- NiAs-type NiBi (P63/mmc): r2SCAN lightness (L*) 78, CIE a* 5, CIELAB b* -1, CIE 1976 a,b chroma 5
- Sn3InIr4La2 (P-4m2, No. 115): r2SCAN lightness (L*) 76, CIE a* 0.00, CIELAB b* 1, CIE 1976 a,b chroma 1
- ordered Y2Sn0.25Ge0.75Te (R-3m, No. 166): r2SCAN+rVV10 lightness (L*) 67, CIE a* 1, CIELAB b* 3, CIE 1976 a,b chroma 3
- Au7Cu2Pd2 (Immm, No. 71): r2SCAN lightness (L*) 81, CIE a* 0.00, CIELAB b* 5, CIE 1976 a,b chroma 5
- Pd6GeSb (P4/mmm, No. 123): r2SCAN lightness (L*) 85, CIE a* 0.00, CIELAB b* 2, CIE 1976 a,b chroma 2
- PtTi (Pnma, No. 62): r2SCAN lightness (L*) 77, CIE a* 0.00, CIELAB b* -1, CIE 1976 a,b chroma 1
- Pt3PdB2 (Pm, No. 6): r2SCAN lightness (L*) 75, CIE a* -1, CIELAB b* 2, CIE 1976 a,b chroma 2
- Zn5Ca2Si (Cmcm, No. 63): r2SCAN lightness (L*) 81, CIE a* -3, CIELAB b* 2, CIE 1976 a,b chroma 4